Task: estimate the r2SCAN meta-GGA result for a Si vacancy with added 3 H near the interface of HfO2/SiO2 on Si0.75Ge0.25(001) strained to Si (3.1 Å into the Si0.75Ge0.25 from interface 1, the upper (001) face of Si0.75Ge0.25 against SiO2) (remark: one site in one model; not checked against measurements).
Answer: energy released on binding 3 free H atoms at constant charge +1 9.53 eV, energy released on binding 3 free H atoms at constant charge 0 9.35 eV and binding energy w.r.t. 3 gas-phase H atoms (positive when bound), Fermi level at the valence band edge of Si$_{0.75}$Ge$_{0.25}$ 9.35 eV

Q: What does HSE06 hybrid DFT give for the V_Ga(H)_3 defect near the interface of an Al$_2$O$_3$ overlayer on GaN(0001) (0.8 Å into the GaN from interface 1, the Ga face, (0001), of GaN against Al2O3) (remark: one site in one model; includes a wider rearrangement of the stack; not checked against measurements)?
A: The E$_b$ relative to 3 isolated H atoms (E$_b$ > 0 if bound), E$_F$ at the conduction band minimum of GaN is 9.58 eV.

Task: estimate the r2SCAN meta-GGA result for a near-interface Si vacancy bearing 3 H atoms in the HfO$_2$/Si(001) stack (3.1 Å into the Si from interface 1, the upper (001) face of Si against HfO2) (remark: one site in one model; includes a wider rearrangement of the stack; not checked against measurements).
Answer: energy released on binding 3 free H atoms at constant charge 0 8.78 eV and energy gained on binding 3 isolated hydrogen atoms, Fermi level at the CBM of Si 8.80 eV

Task: estimate the HISS result for a C vacancy with added 3 H near the interface of nitrided SiO2 on the polar faces of 4H-SiC (3.8 Å into the 4H-SiC from interface 1, the Si face, (0001), of 4H-SiC against nitrided SiO2) (remark: one site in one model; not checked against measurements).
Answer: energy released on binding 3 free H atoms at constant charge +2 5.09 eV, energy released on binding 3 free H atoms at constant charge +1 7.67 eV, energy released on binding 3 free H atoms at constant charge 0 7.21 eV, energy released on binding 3 free H atoms at constant charge -1 7.29 eV, binding energy (positive if bound) relative to 3 free H atoms (Fermi level at the VBM of 4H-SiC) 6.52 eV and binding energy (positive if bound) relative to 3 free H atoms (Fermi level at mid-gap of 4H-SiC) 7.67 eV